## ordered Hf2Te0.5S0.5 in Amm2
DFT-r2SCAN results
volume per atom: 21.4 A^3/atom

## ordered Cd0.25Zn0.75Se in Pm
DFT-r2SCAN results
mass density: 5.359 g/cm3
mean NN distance: 2.473 Å
unit-cell parameter a: 6.704 Å
lattice parameter b: 4.069 Å
c-axis length: 7.093 Å
angle between the a and c axes of the conventional cell: 90.08 deg

## CuZrP2 in P4/nmm
MACE-MPA-0 (machine-learned potential) results
volume per atom: 15.0 A^3/atom

## Na2TlTaSe4 in I-42m
r²SCAN+D3(BJ)-ATM results
volume per atom: 27.2 A^3/atom

## CB4Cl6O in R3m
PET-OMat-S+D3(BJ) (machine-learned potential) results
remark: without LO-TO splitting
highest optical phonon frequency at Γ: 2135 cm⁻¹

## CaCu2InS4 in I-42m
vdW-DF-cx results
volume per atom: 19.6 A^3/atom

## Al2InGaN4 in Amm2
DFT-r2SCAN results
softest optical mode frequency at q = 0 (negative if unstable): 115.5 cm⁻¹

## In2AuAg in Fm-3m, constrained to the Mg2AuAg lattice
DFT-HSE06 results
mean density of states in a window of roughly ±0.2 eV centred on EF: 0.351 states/eV per atom

## InGa2SbAs2 in Imm2
DFT-PBEsol results
remark: without LO-TO splitting
highest optical phonon frequency at Γ: 240 cm⁻¹

## monoclinic tungsten diphosphide, uniaxially strained by -1.5% along [100]
DFT-r2SCAN results
softest optical mode frequency at q = 0 (negative if unstable): 138.9 cm⁻¹

## CdPSeO2 in C2/m
rVV10 results
softest optical mode frequency at q = 0 (negative if unstable): 24.91 cm⁻¹

## Mg2Be3STe4 in R3m
DFT-r2SCAN results
hole conductivity effective mass (directional harmonic mean): 0.473 m₀

## Mg5CdTeS2Se3 in Pmm2
vdW-DF2 results
remark: doubtful: the gap is so narrow that the bands may be crossed or inverted
calculated Eg: 0.06 eV

## half-Heusler lithium zinc nitride
DFT-PBEsol results
remark: without LO-TO splitting
highest optical phonon frequency at Γ: 483 cm⁻¹

## Co2Al2SnSi in Imma
MACE-MPA-0 (machine-learned potential) results
volume per atom: 15.0 A^3/atom

## PbZn3O4 in P-4m2
DFT-PBEsol results
hole conductivity effective mass (directional harmonic mean): 1.463 m₀